With hybrid DFT (HSE06), we obtain for a Te-on-P substitution in zinc-blende GaP in F-43m, cubic (most stable configuration of each charge state) (remark: not checked against measurements) a principal value of the isotropic elastic dipole tensor, P, for q = +1 and EF = E_VBM (positive = expansive) of 8.9 eV. Calculations on a Ni-on-In substitution in cubic InP in F-43m, cubic (most stable configuration of each charge state) with DFT (r2SCAN) yield an elastic dipole P at charge 0, with Pij = P δij (positive for expansion of the host) of -8.7 eV.